Calculated properties

r²SCAN+rVV10//rev-vdW-DF2 gives the reaction Ir(acac)3* + H* → Ir(acac)2* + Hacac* on Ir(111) (Hacac: acetylacetone (enol), acac: acetylacetonate) (remark: this method puts whole depositions too far uphill) a reaction energy (each species adsorbed separately) of -1.02 eV.